Computed values

[HSE06@PBE] 3R-WS2: calculated smallest direct gap = 2.454 eV [measured: smallest direct gap 2.06 eV (3R, 77 K, A exciton transition energy, exciton binding not added)]
[PBE0@PBE] Pb3 S2 Se1 in I4/mmm, (110) slab, 11.9 Å thick: electron affinity = 2.8 eV
[r2SCAN] C5 Ta4 Zr1 in C2/m, neutral tantalum vacancy (V(Ta)) (site 1 of 2), 30-atom simulation cell: density of states within about 0.4 eV of the Fermi level = 0.238 states/eV per atom
[PBEsol] Fe1 La3 O6 in R3: lattice constant a = 5.927 Å, lattice constant c = 14.56 Å